compound & symmetry & case & method & remark & harmonic average of the effective mass of holes over crystal directions [m_0] \\
\hline
Ga2Al3NP4 & #8 & ε_biax = -0.5% in the (100) plane & PBEsol & doubtful & 0.308 \\
Na6O2BrI & #123 & - & PBEsol & - & 1.274 \\